crystal & case & theory & remark & change in surface dipole moment per simulation cell upon adsorption (positive when its positive end faces outward) [e Å] & ΔZPE for adsorption [eV] & adsorption entropy ΔS_ads at 250 °C and 1 bar, harmonic approximation [J/(mol K)] \\
\hline
amorphous SiO2 with 4.1 OH per nm² & H2O adsorbed on a full inhibitor layer of ethanol (bound by EtOH + OH* → C2H5O* + H2O; 3.4 per nm²), 1.45 nm² cell & r2SCAN+rVV10 & one patch of a glass that a learned potential made; the slab has a lower form & -0.09 & 0.12 & -153 \\
amorphous Si3N4 with 4.3 NH2 and 4.3 NH per nm² & TiBr4 adsorbed, 1.16 nm² cell & r2SCAN+rVV10 & includes a surface proton's move; one patch of a glass that a learned potential made; the slab has a lower form & -1.33 & 0.07 & -189 \\